Computed values

At the HSE06 level, a neutral strontium vacancy in tetragonal InZn3Pt4Sr2 (space group No. 115) (30-atom supercell) shows a density of states within about 0.4 eV of the Fermi energy of 0.267 states/eV per atom.
According to PBEsol, a substitutional tantalum impurity at the titanium site in β-AuTi3 (space group No. 223) (1/24 substitution) has a density of states within about 0.4 eV of the Fermi energy of 1.036 states/eV per atom.
According to r2SCAN, a neutral aluminum vacancy in cubic Al2ScLa (space group No. 225) (64-atom supercell) has a density of states within about 0.4 eV of the Fermi energy of 0.501 states/eV per atom.
At the r2SCAN level, a neutral platinum vacancy (next to 1 Nb and 11 Pt) in monoclinic Pt7Nb (space group No. 12) (32-atom supercell) shows a density of states within about 0.4 eV of the Fermi energy of 0.800 states/eV per atom.
At the vdW-DF-cx level, orthorhombic Cu2SrO3 (space group No. 65) shows a density of states within about 0.4 eV of the Fermi energy of 0.304 states/eV per atom.
According to r2SCAN, a substitutional magnesium impurity at the titanium site (6-fold site) in epsilon-TiO (1/18 substitution) has a density of states within about 0.4 eV of the Fermi energy of 0.174 states/eV per atom.
At the SG4 level, Se substituting for N in Hf2Zr2CN (space group Cmmm) (1 in 4) shows a density of states within about 0.4 eV of the Fermi energy of 0.516 states/eV per atom.
At the HSE06 level, TaNiSi (space group F-43m) shows a density of states within about 0.4 eV of the Fermi energy of 0.467 states/eV per atom.
According to PBEsol, triclinic BiBaO3 (space group No. 2) has a density of states within about 0.4 eV of the Fermi energy of 0.067 states/eV per atom.
According to r2SCAN, Sc substituting for Y (10-fold site) in Y3Pd2 (space group R-3) (1 in 18) has a density of states within about 0.4 eV of the Fermi energy of 0.949 states/eV per atom.
At the HSE06 level, a neutral Zr vacancy (next to 2 C and 4 N) in ZrNbCN (space group Pmm2) (32-atom cell) shows a density of states within about 0.4 eV of the Fermi energy of 0.265 states/eV per atom.
According to LDA, a neutral gallium vacancy (5-fold site) in tetragonal Ga3Cu4AgY2 (space group No. 115) (30-atom supercell) has a density of states within about 0.4 eV of the Fermi energy of 0.544 states/eV per atom.